| formula | system | theory | remark | adsorbate Si–H bond length [Å] |
|---|---|---|---|---|
| SiH4 on CH2CHCH2-covered, Si-terminated CoSi2(111) (CH2CHCH2 coverage 6.3 nm⁻²) | A = 1.12 nm² | rev-vdW-DF2 | the surface itself rearranges; the search may have missed a lower arrangement of the layer | 1.49 |